First-principles data

SnSeTe [Pnma]; DFT-r2SCAN; DOS near E_F (about ±0.4 eV): 0.239 states/eV per atom
Ti6Ag5Au3 [#38]; DFT-PBEsol; DOS near E_F (about ±0.4 eV): 0.652 states/eV per atom; spin polarisation near the Fermi level: 8.43 %; highest spin moment of any atom: 0.353 μ_B; ΔE_mix vs. I4/mmm Ti3Au4 and I4/mmm Ti3Ag4: -11.04 meV/atom
Zr4GaGeC2 [#187], neutral C vacancy, 32 atoms/cell; DFT-HSE06; DOS near E_F (about ±0.4 eV): 0.331 states/eV per atom
YZnIn6 [P4/mmm], Pb substituting for In (site 1 of 2), 1 in 24; DFT-PBEsol; DOS near E_F (about ±0.4 eV): 0.482 states/eV per atom
YFeAl4 [Pmma]; DFT-PBEsol; DOS near E_F (about ±0.4 eV): 0.511 states/eV per atom
Y2Ir3PtSi4 [#21]; DFT-PBEsol; DOS near E_F (about ±0.4 eV): 0.459 states/eV per atom
Pb2ZrNbO6 [#160]; optB88-vdW; DOS near E_F (about ±0.4 eV): 0.365 states/eV per atom
Ti2FeRh2CuAl2 [#115]; HSE12s; DOS near E_F (about ±0.4 eV): 0.270 states/eV per atom